DFT results

- ordered Zr0.25Hf0.5Ti0.25S2 (space group C222), ε_[001] = +3%, uniaxial: DFT-HSE06 theoretical band gap Eg 0.90 eV